DFT results

compound, symmetry, case, functional, remark, result
MgZn2Te3, Cc, "v_Mg, growth conditions giving the lowest defect formation energy", r2SCAN+rVV10 with HSE06 band edges, further charges may be stable, defect formation enthalpy with the Fermi energy at midgap 0.64 eV
Cd3ZnSe4, P-43m, v_Cd, r2SCAN+rVV10 with HSE06 band edges, further charges may be stable, transition level (0/+2) above Ev 0.28 eV; transition level (0/+2) below Ec 1.41 eV; double acceptor level (-2/-1) above Ev 0.93 eV; double acceptor level (-2/-1) below Ec 0.77 eV
Mg6GeO8, Fm-3m, H_i, DD-RSH-CAM, -, transition level (-1/+1) above Ev 6.87 eV; transition level (-1/+1) below Ec 1.40 eV
C28H16Cu2FeN12, P-1, "S_N, on the 2i (0.2, 0.79, 0.02) site", r2SCAN+rVV10 with HSE06 band edges, -, "E_ZPL (electron capture, initial charge +1) 1.76 eV; structural relaxation energy after a defect of charge +1 captures an electron 0.26 eV; mean phonon energy ħω for electron capture at q = +1 44 meV; configuration-coordinate crossing-point barrier for electron capture by the +1 charge state 2.16 eV; emission maximum assuming radiative electron capture by a center of charge +1 1.50 eV; PL FWHM (300 K, electron capture, initial charge +1) 0.30 eV"
SbPO4, P2_1/m, -, r2SCAN+rVV10, -, theoretical direct gap Eg^dir 5.00 eV; theoretical Eg^SOC 4.57 eV
Sr6ZrO8, Fm-3m, "(100) surface, ending in O over Sr4O2, from the bulk band edges", r2SCAN, -, ionization potential (IP) 4.23 eV
HfGe2O6, C2/c, Al on Hf's site, r2SCAN with HSE06 band edges, -, number of unpaired electrons in the +1 charge state 0.00; number of unpaired electrons in the 0 charge state 1; number of unpaired electrons in the -1 charge state 0.00
Fe2Co3Ge(0001) surface, P-3m1, "outermost layer Ge, subsurface Co", r2SCAN, -, E_vac − EF 4.95 eV